DFT results

We ran one-shot HSE06 on r2SCAN+rVV10 orbitals and geometries on a slab model of the cubic HfO2 (111) surface (Fm-3m, free-standing, 4 cation layers) (clean surface, symmetry-constrained) (remark: not checked against measurements; keeps its phase only while its symmetry is held; the k-mesh can miss a band edge) and found that its ionisation energy (mean of both faces) is 7.95 eV, its electron affinity (mean of both faces) is 2.19 eV and its calculated band gap (counting any surface states) is 5.76 eV. When a free-standing (110) film of 2 cation layers cut from tetragonal (P42/nmc) ZrO2 (indexed on a 3.6 × 3.6 × 5.2 Å cell, bare, held to its symmetry) is calculated with one-shot HSE06 on r2SCAN+rVV10 orbitals and geometries (remark: this method missed its lab check; keeps its phase only while its symmetry is held; the k-mesh can miss a band edge), the ionisation energy (from the bulk band edge, mean of both faces) is 8.22 eV. We ran one-shot HSE06 on r2SCAN+rVV10 orbitals and geometries on a Pca2_1 Hf0.5Zr0.5O2 (001) slab in vacuum (6 cation layers) (polar axis c, Hf and Zr in alternate planes, 1×2 cell, with 2 × (OH⁻ added on the positive face and H⁺ added on the negative face), doped with 2 N for O and 1 O vacancy per 53 Å² cell, dopants in the outermost cation layer at the polarization's negative face) (remark: not checked against measurements; includes a lasting rearrangement of the host; sensitive to the arrangement of H; the k-mesh can miss a band edge) and found that its ionisation energy (polarization's positive face) is 7.14 eV, its ionisation energy (polarization's negative face) is 7.23 eV, its electron affinity (polarization's positive face) is 2.24 eV, its electron affinity (polarization's negative face) is 2.33 eV and its calculated band gap (counting any surface states) is 4.90 eV.